Ni₆O₇ [P1, triclinic] was studied in HSE06, where its calculated direct band gap equals 1.93 eV, its ρ equals 6.25 g/cm3 and its decomposition energy ΔEd (compound minus competing phases) equals 103 meV/atom.
PbPr₂S₄ [I4̄2d, tetragonal] was studied in HSE06 (remark: 4f levels left out), where its calculated direct band gap equals 2.96 eV.
KZnScTe3 [Cmcm] was studied in HSE06, where its calculated direct band gap equals 1.77 eV.
anti-Ruddlesden-Popper Ca₄P₂O was studied in HSE06+D3, where its calculated direct band gap equals 2.24 eV, its ρ equals 2.74 g/cm3 and its decomposition energy ΔEd (compound minus competing phases) equals -46 meV/atom.
Within HSE06, Cs₂SnSe₃ [C2/m, monoclinic] is found to have a calculated direct band gap of 2.78 eV.
Within HSE06, Sm2Mn2O7 [Fd-3m] (remark: 4f levels left out) is found to have a calculated direct band gap of 2.45 eV.
GdSbTe₃ [Pnma, orthorhombic] was studied in HSE06, where its calculated direct band gap equals 1.03 eV and its bandgap calculated with spin–orbit coupling (SOC) equals 0.90 eV.
Within HSE06, Cd2AsI [Pna21] is found to have a calculated direct band gap of 1.56 eV.